Calculated properties

According to r2SCAN+rVV10, the etch step H(g) → H (on the site's own Si), with the surface's Si-Si (the named bond) parted, which frees SiH2(OH)2 (the first reaction of H• near the Si-Si back bond of (*Si)SiH(OH)2) on Si(111) terminated with one H per outermost Si atom (surface unit cell of 1.15 nm²) (remark: not checked against measurements) has an adsorption energy of the unreacted molecule (negative = exothermic) of -0.06 eV. At the rev-vdW-DF2//r2SCAN+rVV10 level, the reaction O-AlBr2* + H → O-AlBr* + HBr (ligand's removal by a hydrogen atom; following O-H* + AlBr3 → O-AlBr2* + HBr; the grafted Al is bonded to one O and one OH of the surface) on SiO₂(101) (α-cristobalite, 4.9 single silanols/nm²) (1.63 nm² surface cell) (remark: not checked against measurements; no other adsorption site was searched) shows an energy of adsorption of the unreacted species (exothermic taken as negative) of -0.11 eV.